calcium manganese oxide in Pnma was studied in DFT-PBE (remark: not the ground state), where its volume equals 10.6 Å³/atom.
Measurements on TaS2 (P-3m1) find a = 3.35, c = 5.9 Å (1T) and a density of 7.16 g/cm³ (1s, x-ray). 1T-tantalum disulphide was studied in PBE+D3(BJ), where its lattice constant a equals 3.327 Å, its lattice constant c equals 5.783 Å, its density equals 7.342 g/cm³, its mean distance to the nearest neighbour equals 2.466 Å and its mean spacing of the layers equals 5.783 Å.
Mg1 Pb1 Se1 Te1 in R3m was studied in PET-MAD-S 1.6 (machine-learned potential), where its lowest optical phonon at the zone centre (negative if imaginary) equals 58.42 cm⁻¹.
Experimentally, Al (phase not stated) has a work function of 4.28 eV (electrode, literature value used for barrier calculation). Within DFT-PBEsol, the (10-10) surface of hcp Al in P63/mmc (7.4 Å film) is found to have a work function of 4.29 eV.
Within r2SCAN+D3(BJ), a neutral Nb-on-W antisite in NbWSe4 in P-6m2 (24-atom cell) is found to have a mean outward shift of the defect site's first shell of neighbours of 0.032 Å and a largest shift of a host atom of 0.032 Å.
Sn2Si5C5 in Cm was studied in PET-OMat-S (machine-learned potential), where its energy of formation equals 0.63 eV/atom.
Within DFT-PBE, a (111) film of Mo (about 13 Å thick, with Au for the outermost Mo) is found to have a mean distance to the nearest neighbour of 2.671 Å, a height between the outermost atoms of 12.00 Å and a distance from a replaced site to the nearest atom of the rest of the film of 2.817 Å.
A sheet of NbSSe in R3m (1 layer) was studied in DFT (LDA) (remark: doubtful: it includes the strain energy of another functional's geometry), where its energy of formation equals -1.04 eV/atom.
Within DFT-PBEsol, N substituting for O (next to 2 Ti) in tetragonal PbTiO3 in P4mm (1 in 18) (remark: doubtful) is found to have a lattice constant c of 4.209 Å.
Ba2 Ca3 Hg4 Sr1 in Pm was studied in DFT-PBE (remark: doubtful: it relaxed to a cell whose proportions differ from the given one's by over 8%), where its volume equals 33.3 Å³/atom.
A free-standing 2D crystal of Sb4 Se1 Te5 in C2/m (1 layer) was studied in rev-vdW-DF2, where its ionization energy equals 5.14 eV.
Within PBE+D3(BJ), a free-standing 2D crystal of Bi2 Mn1 Se2 Te2 in R-3m (1 layer) is found to have a cleavage energy of 0.43 J/m2.